Simulation summary

[r²SCAN] a-InGaZnO4 (low density, 5.24 g/cc), Ga atom (with a share of the trapped electrons; neighbours O at 1.92, 2.01 and 2.09 Å; nearest metal Zn at 2.44 Å; 1.55 Å from the defect) at an O vacancy (charge 0; the missing O was bonded to 2 Ga and 1 Zn; nearest metals Zn at 1.5 Å, Ga at 1.5 Å, Ga at 2.6 Å, In at 3.3 Å and In at 3.8 Å) (remark: such values missed their lab check; a learned potential made the glass; includes a lasting rearrangement of the glass): ⁷¹Ga quadrupolar coupling constant C_Q = -36.5 MHz, EFG tensor asymmetry = 0.23
[PBEsol on HSE06 geometries] alpha-quartz silicon(IV) oxide, point defect S_O, charge +1, spin 1/2, about C1 symmetry, nucleus: Si with 3 O at 1.58 to 1.59 Å and 1 S at 2.17 Å, 2.17 Å from the atom with the most spin, mean of 2 alike (remark: the isotropic part lacks core polarization): ²⁹Si isotropic hf coupling (Axx + Ayy + Azz)/3 = 18.6 MHz, ²⁹Si anisotropic hyperfine parameter b (with A∥ = a + 2b) = 0.37 MHz